Computed values

Formula	Symmetry	Case	Theory	Remark	Result
C₆H₁₆Al₂Cl₄N₂	P1̄	pressurized to 0.5 GPa	HSE06+D3(BJ)	-	me* 0.97 m0
Cu₄Ag₂Al₉	P1̄	-	SCAN+rVV10	-	calculated E_gap 0.00 eV
Rb₂ScRuO₆	Fm3̄m	-	MACE-MPA-0 (machine-learned potential)	-	longitudinal sound velocity vl (polycrystalline) 6.492 km s⁻¹; shear sound speed (polycrystalline) 3.633 km s⁻¹; elastic Debye temperature θD 504.5 K
TlHF₂	R3̄m	-	r2SCAN	-	lowest zone-center optical phonon frequency (negative if imaginary) 76.87 cm-1
Mg₃Y₃PtCoAl	P6̄	-	WC	doubtful	DOS within ~0.2 eV of EF 0.932 states/eV per atom
Ta₁₁W	Cmmm	-	PBEsol	-	volume 17.5 Å³ per atom
NbTaV₂C₄	C2/m	-	OFR2	-	DOS within ~0.2 eV of EF 0.436 states/eV per atom
C22H15I2O6P	P1	-	PBEsol+D3(BJ)	doubtful: it includes the strain energy of another functional's geometry	E_f -0.20 eV/atom
TaNbRu₂Co₄	Pmm2	-	PBEsol	-	E_f -0.20 eV/atom
SOCl₂	P2₁/m	-	v2-sregTM	doubtful	me* 2.38 m0
InS	-	isolated sheet	revTPSS	-	valence band maximum below the vacuum level 6.50 eV
BaPt2BiSb	P21/m	-	r2SCAN	doubtful	DOS within ~0.2 eV of EF 0.527 states/eV per atom